Co3(C2O4)(SeO3)2 [C2/m] by r²SCAN+U => magnetization M 0.0 μB/atom